Computed values

| Crystal | Symmetry | Theory | Result |
|---|---|---|---|
| B2 O5 Sr1 Zn1 | C2 | r²SCAN | Frohlich constant for electrons 2.71; Eb (electron polaron) 148 meV; polaron effective mass m*p (electron) 0.88 mₑ; ⟨ħω_LO⟩ 53 meV |
| CoSb2-type rhodium diphosphide | - | HSE06 + spin-orbit coupling | thermoelectric power of the undoped crystal at 600 K with density-of-states scattering 676 μV/K; thermoelectric power of the undoped crystal at 900 K with density-of-states scattering 470 μV/K |